MS1 run on Sr-Ni-Cu compound SrNiCu2 (R3m, no. 160), (11-20)-oriented surface, 4.1 Å thick layer finished: WF = 3.62 eV